We ran r2SCAN meta-GGA on Mg2Si5As8 (space group P-4) and found that its net magnetic moment is 0.00 μB per atom.
We ran r2SCAN meta-GGA on trigonal W2S7 (space group P3m1, #156) and found that its computed Kane energy of the transition across the least direct gap is 0.00 eV.
We ran r2SCAN meta-GGA on hexagonal Ti3MoC4 (space group P63/mmc, #194) and found that its formation energy is -0.82 eV per atom.
When Li2YScCO2 (space group R3m) is calculated with r2SCAN meta-GGA, the shear modulus is 92 GPa and the Young's modulus is 221 GPa.